DFT results

[HISS+SOC] δ-Bi2Pt, (001) surface, 10.4-Å-thick slab (remark: doubtful: it includes the strain energy of another functional's geometry): surface energy per unit area = 0.8 J m-2
[HSE06 hybrid DFT] GaAu (P63/mmc), (11-20) surface, 3.8-Å-thick slab (remark: doubtful: it includes the strain energy of another functional's geometry): surface energy per unit area = 0.8 J m-2